According to r2SCAN, Mg$_2$BaSeS$_2$ in Immm, no. 71 (uniaxial [001] strain of +3%, laterally clamped) has a mean nearest-neighbour (NN) spacing of 2.686 angstrom, a shortest S–X distance (X in the first shell) of 2.521 angstrom and a maximum distance from S to its first-shell neighbors of 2.638 angstrom.

According to r2SCAN, NiV$_4$ in C2/m, no. 12 (in the V$_4$Rh lattice) has a mean nearest-neighbour (NN) spacing of 2.498 angstrom and an avg. NN distance at the Ni site (14 neighbors) of 2.763 angstrom.

At the r2SCAN level, Pt$_2$PdFe in P4/mmm, no. 123 (uniaxial [110] strain of +1.5%, laterally clamped) shows a mean nearest-neighbour (NN) spacing of 2.748 angstrom, a shortest Fe–X distance (X in the first shell) of 2.748 angstrom and a maximum distance from Fe to its first-shell neighbors of 2.789 angstrom.

According to r2SCAN, CdB2O4 in Cccm (+1.6% uniaxial strain along [100], other dimensions held) has a mean nearest-neighbour (NN) spacing of 1.614 angstrom, a shortest B–X distance (X in the first shell) of 1.472 angstrom and a maximum distance from B to its first-shell neighbors of 1.508 angstrom.

At the r2SCAN level, CaCo2Si2 in I4/mmm (+3% uniaxial strain along [110], other dimensions held) shows a mean nearest-neighbour (NN) spacing of 2.422 angstrom, a shortest Co–X distance (X in the first shell) of 2.267 angstrom and a maximum distance from Co to its first-shell neighbors of 2.267 angstrom.

According to r2SCAN, TiSi$_3$C$_4$ in Amm2, no. 38 (+2% (001) biaxial strain, out-of-plane dimension fixed) has a mean nearest-neighbour (NN) spacing of 1.927 angstrom, a shortest C–X distance (X in the first shell) of 1.902 angstrom and a maximum distance from C to its first-shell neighbors of 2.040 angstrom.

According to r2SCAN, MoP$_2$ (molybdenum diphosphide) in Cmc2$_1$, no. 36 (uniaxial [100] strain of -1.5%, laterally clamped) has a mean nearest-neighbour (NN) spacing of 2.261 angstrom, a shortest Mo–X distance (X in the first shell) of 2.470 angstrom and a maximum distance from Mo to its first-shell neighbors of 2.501 angstrom.

At the r2SCAN level, ordered In$_{0.25}$Ga$_{0.25}$Al$_{0.5}$N in I$\bar{4}$2m, no. 121 (+2.4% (001) biaxial strain, out-of-plane dimension fixed) shows a mean nearest-neighbour (NN) spacing of 1.975 angstrom, a shortest Al–X distance (X in the first shell) of 1.942 angstrom and a maximum distance from Al to its first-shell neighbors of 1.942 angstrom.